Simulation summary

## AuCu (#59)
AM05 results
remark: doubtful: it relaxed to a cell whose proportions differ from the given one's by over 8%
calculated band-gap energy: 0.00 eV

## chalcopyrite BeGeN₂
SevenNet-0 (machine-learned potential) results
single-crystal elastic constant C44: 167.4 GPa
isotropic Poisson ratio (VRH): 0.254
longitudinal sound speed in the polycrystalline material: 8.500 km/s
polycrystalline shear wave velocity: 4.883 km/s
Debye temperature from elastic wave velocities: 766.1 K